Computed values

Q: What does PBEsol give for FrRuF6 (R-3) (remark: doubtful)?
A: The volume is 19.0 Å³ per atom.